Calculated properties

Na2LiNb3O6 (Cm) | HSE06 (remark: doubtful: it includes the strain energy of another functional's geometry) | ΔH_mix relative to LiNbO2 (R3m) and NaNbO2 (R3m): 20.19 meV per atom